DFT results

tetragonal Sr$_{2}$TiRuO$_{6}$ (I4/m) / hybrid DFT (HSE06) / highest spin moment of any atom 1.492 μB